Compound, Symmetry, System, Method, Remark, Result, experiment
VRuCu₂, P4/mmm, -, HISS, -, stiffness matrix element C13 136.8 GPa; stiffness matrix element C33 288.5 GPa; stiffness matrix element C44 108.6 GPa; Poisson's ratio (Hill) 0.354, -
BeAg2GeSe4, I-42m, -, PBEsol, -, formation energy per atom -0.26 eV per atom, -
Rb₂TlInO₄, P2/m, biaxially strained by -2% in the (010) plane, r²SCAN, -, "minimum optical phonon frequency ω_min at the Γ point (imaginary modes negative) 78.68 1/cm; orientationally averaged electronic relative permittivity ε_r,∞ 4.203; directionally averaged long-wavelength refractive index 2.050", -
SrSc2O4, Fd-3m, -, MS1, -, formation energy per atom -3.48 eV per atom, -
Ag₂MgSnS₃Se, Cm, -, PET-OMAD-S+D3(BJ) (machine-learned potential), -, atomic volume 23.2 Å³/atom, -
MgZn₂Te₃, Cmc2₁, -, r²SCAN, -, formation energy per atom -0.72 eV per atom, -
C15 LaCo₂, -, -, r2SCAN+rVV10, -, magnetic moment per atom 0.51 μB per atom, -
ordered RbAl₀.₂₅Ga₀.₇₅Si₀.₅Ge₀.₅, Imm2, -, PET-MAD-S 1.6 (machine-learned potential), -, bulk modulus B_0 33 GPa, -
MgAgI₃, R3̄, -, r²SCAN, -, ρ 4.868 g/cm³; mean nearest-neighbour (NN) spacing 2.800 Å; lattice parameter a 7.525 Å; c 21.41 Å; mean I-site bond distance (CN = 3) 2.886 Å, -
MgAg₂Te₂, P3̄m1, -, vdW-DF3-opt2, -, theoretical bandgap 0.47 eV, -
wurtzite AlN, P63mc, +2% uniaxial strain along [0001], GLLB-SC, -, theoretical minimum vertical band gap 6.551 eV, "unstrained AlN (adamantine, P63mc): band gap 6.2 eV (300 K)"
CsCl-type cobalt aluminide, -, shear strain of +1.5% between the [001] and [110] directions, PBEsol, without LO-TO splitting, highest phonon wavenumber at q = 0 (without LO–TO splitting) 353 1/cm, -
Ge2Si3, R-3m, -, r²SCAN, -, ρ 3.615 g/cm³; mean nearest-neighbour (NN) spacing 2.378 Å; lattice parameter a 3.908 Å; c 47.83 Å; mean Ge-site bond distance (CN = 4) 2.404 Å, -
AlB4N4P, R3m, +2.4% shear strain between [11-20] and [1-100], HSE06, doubtful, theoretical minimum vertical band gap 2.123 eV, -
ordered Al₀.₂₅In₀.₂₅Ga₀.₅P₀.₇₅As₀.₂₅, Cm, -, r²SCAN, -, atomic volume 22.2 Å³/atom, -
CuGePAs, R3m, -, PET-OMat-S (machine-learned potential), without LO-TO splitting, highest phonon wavenumber at q = 0 (without LO–TO splitting) 347 1/cm, -
Ag₂SrO₂, C2/c, -, AM05, -, atomic volume 17.1 Å³/atom, -
BaSr2Tl4O9, R32, -, MACE-MPA-0+D3(BJ) (machine-learned potential), -, atomic volume 16.5 Å³/atom, -
Pt₄NiAu, P4/mmm, -, r²SCAN, doubtful, stiffness matrix element C44 65.37 GPa; Poisson's ratio (Hill) 0.371; polycrystalline longitudinal elastic wave velocity v_l 4.096 km/s; S-wave velocity of the polycrystalline material 1.855 km/s; Debye temperature from elastic wave velocities 252.9 K, -
HfIrRhIn, I4̄m2, -, PBEsol, -, formation energy per atom -0.73 eV per atom, -
CuZn₂Ge, P6₃/mmc, at the lattice parameters of IrZn₂Ge, PBEsol, -, density of states N(E) averaged over approximately E_F ± 0.2 eV 0.314 states/eV per atom, -
Ca₂Al₂S₂Se₃, P3̄m1, -, rVV10, -, bulk modulus B_0 38 GPa, -
Ca₄Au, Pm3̄m, -, WC, -, theoretical bandgap 0.00 eV, -
AlB₂N₃, P4̄m2, biaxially strained by +0.5% in the (001) plane, LDA, -, theoretical bandgap 2.24 eV, -